Simulation summary

We ran PET-OMat-S (machine-learned potential) on LaMgGa2Al (I-4m2) and found that its volume is 21.7 Å³/atom.
We ran MVS on Al1 Pt4 Ti1 (Cmmm) (+3% equibiaxial strain in (001)) and found that its density of states within about 0.2 eV of the Fermi level is 0.429 states/eV per atom.